Computed values

Calculations on Ga2AlPAs2 in I-4m2 with PET-OMAD-S (machine-learned potential) yield an elastic stiffness coefficient c44 of 48.26 GPa, a ν_VRH of 0.272, an estimated Vickers hardness (empirical correlation) of 5.619 GPa, a longitudinal sound velocity v_l (polycrystalline) of 5.202 km/s, a polycrystalline shear wave velocity of 2.911 km/s and a θ_D from elastic constants of 344.9 K.

Calculations on MnFe6 in C2/m with PET-OMat-S (machine-learned potential) yield a polycrystalline shear modulus in the Voigt-Reuss-Hill approximation of 81.66 GPa, a VRH Young's modulus of 207.5 GPa, a ν_VRH of 0.270, a longitudinal sound velocity v_l (polycrystalline) of 5.631 km/s, a polycrystalline shear wave velocity of 3.159 km/s and a θ_D from elastic constants of 466.3 K.

With DFT (r2SCAN), we obtain for FeCoSi₄ (112̄0) in R3̄m, rhombohedral (5.7 Å thick) (remark: doubtful) a calculated bandgap energy of 0.0 eV.

With DFT (r2SCAN), we obtain for the (11-20) surface of Zr2CN in R-3m (4.9 Å film) an E_vac − E_F of 3.2 eV.